At the r2SCAN+rVV10 level, InGa3Sb4(331) (#215) (remark: may be polar) shows a surface energy per unit area of 0.76 J/m2.
At the the study of adsorption in BEEF-vdW (on RPBE's structures) level, the (110) surface of Ti5Si4 (P41212) shows a BEEF-vdW ensemble uncertainty in the O adsorption energy of 0.31 eV.
At the DFT-r2SCAN level, a neutral N vacancy in SmNb2N4 (Cmcm) (remark: 4f moments left out) shows a ΔM_tot per vacancy of 0.00 μB.
At the r2SCAN+rVV10 level, Sc4SiS2 (#166) shows a magnetic moment per atom of 0.21 μB per atom.
According to the study of a defect (r2SCAN+rVV10, against HSE06's band edges), nickel on the gallium site in CuAu-ordered InGaSb2 has a defect formation energy E_f (EF at midgap, most favorable chemical potentials) of 1.39 eV.
At the RPBE level, the (010) surface of Ca3Ni3Zn (Cmcm) (remark: relaxed again to a volume 9% larger than its try's) shows a RPBE-calculated oxygen adsorption energy ΔE_O* of -1.29 eV.
According to DFT-r2SCAN, Fe2B2O5 (P-1) has a maximum magnetic moment on an individual atom of 3.38 μB, a magnetization of 0.00 T and a FM stabilisation energy against the most favourable competing order of -7 meV per magnetic atom.
According to DFT-r2SCAN, Ca47CrSn16O16 (I4/mmm) has a shear modulus μ of 49 GPa and an E-modulus of 115 GPa.